[PBEsol on HSE06 geometries] C (carbon) (Fd-3m, cubic), H–Be complex (H_{i}–Be_{C}), charge 0, spin 1/2, about Cs symmetry, nucleus: C with 4 C at 1.53 to 1.56 Å, 2.41 Å from the atom with the most spin (remark: probably depends on the cell's size): isotropic ¹³C hyperfine coupling constant = 9.06 MHz, ¹³C anisotropic hyperfine parameter b (A∥ = a + 2b) = 3.90 MHz, site spin magnetisation (Voronoi-cell integration) = 0.027 electrons
[r²SCAN] vacant O site near the interface of orthorhombic-phase Hf0.5Zr0.5O2(100) on amorphous Al2O3, distance to interface 2 = 1.9 Å, in a-Al2O3, Al coordination number 3 (remark: one site in one model; a metastable level in HSE06; not converged with the cell's size; the same calculation in HSE06 missed its lab check): CTL (+1/0) relative to the o-Hf0.5Zr0.5O2 VBM = 2.38 eV